Computed values

C13H14Cl2CoN2 (space group #44) by r²SCAN+rVV10 and HSE06 → strongest infrared line wavenumber 1048 cm^-1, I_IR of the strongest band 979 km/mol, total IR intensity 3594 km/mol, wavenumber of the highest-lying longitudinal polar phonon 3451 cm^-1
Ba3ZnTiWO9 (space group #186) by DFT-r2SCAN → NLO coefficient d_powder 1.10 pm/V, d_max for E(2ω) ∥ E(ω) 1.94 pm/V, Miller coefficient 0.029 pm/V
CdUO4 (space group Cmmm) by DFT-r2SCAN → E above hull 0.0 meV/atom, cohesion energy 5.64 eV atom⁻¹, crystallographic density D_x 8.05 g/cm3, formation energy with SOC -2.694 eV atom⁻¹
ordered GaSb0.25As0.75 (space group #215), n-type conduction by r²SCAN+SOC (remark: The undoped crystal's own electrons and holes change the coefficient by 10 μV/K or more up to 10¹⁸ per cm³ at 900 K, and the second set's often at heavier doping and lower temperature too. Those values hang on the gap, and on giving electrons and holes the same relaxation time. r2SCAN usually makes a gap too narrow. HSE06 gives these bands a gap of 0.69 eV) → peak thermoelectric power factor per relaxation time at room temperature for a thermopower magnitude of 100 μV/K or more 0.71 ×10¹⁰ W/(m K² s), peak thermoelectric power factor per relaxation time at 600 K for a thermopower magnitude of 100 μV/K or more 12 ×10¹⁰ W/(m K² s)
ZnTe (zinc telluride) (space group #216) by r²SCAN+rVV10 and r²SCAN (remark: signs depend on the cell's orientation) → d14 -1.6 pC/N; vs lab value: piezoelectric coefficient d14 0.91 pC/N (sphalerite, single crystal)
Zn3MnFe8O16 (space group P-4m2), at 300 K by r²SCAN+U → upper cut-off frequency enclosing 50% of the integrated spectral thermal conductivity κ(ω) 64 cm^-1, upper cut-off frequency enclosing 90% of the integrated spectral thermal conductivity κ(ω) 121 cm^-1
pseudobrookite-type Sc2TiO5 by DFT-r2SCAN → average volume per atom 12.5 Å³ per atom
Ca2Ta2O7 (calcium pyrotantalate) (space group #12) by DFT-r2SCAN → strongest infrared line wavenumber 726 cm^-1, I_IR of the strongest band 2241 km/mol, total IR intensity 9857 km/mol, wavenumber of the highest-lying longitudinal polar phonon 950 cm^-1